Computed values

* MnFe3Ni4 (space group I4/mmm): r²SCAN electronic density of states near the Fermi level (within about 0.4 eV) 0.672 states/eV per atom, spin polarisation in the vicinity of the Fermi level -58.88 %, largest atomic spin magnetic moment 3.581 μ_B
* L10 VIr (space group P4/mmm), neutral B interstitial, under +0.75% of biaxial strain in the (001) plane, 32-atom cell: optB88-vdW electronic density of states near the Fermi level (within about 0.4 eV) 0.933 states/eV per atom